First-principles data

Crystal, Space group, Case, Method, Remark, Lowest zone-center optical phonon frequency (negative if imaginary) [cm⁻¹]
Ga2AlN2Sb, Cm, -, r²SCAN, -, 71.95
rhombohedral Cd₄SSe₃, R3m, -, r²SCAN, -, 27.79
orthorhombic Ta₃NbRh₄In₂, Amm2, +0.8% (010) biaxial strain, r²SCAN, -, 58.98
hexagonal Au₂SbTe, P6̄m2, -, MACE-MPA-0 (machine-learned potential), -, 36.44
monoclinic Cd₂Sn₂S₃Se, Cm, lattice parameters set to Sn₂Pb₂S₃Se values, GGA-PBEsol, -, -25.62
tetragonal Al₄PBiSb₂, P4̄m2, -, r²SCAN, -, 48.31
trigonal Zr₃Se₄Te₂, P3̄m1, lattice parameters set to Sn₃Se₄Te₂ values, rev-vdW-DF2, doubtful: it relaxed to a cell whose proportions differ from the given one's by over 8%, 22.96
monoclinic LiScBr₄, P2/m, -, LDA, -, 70.40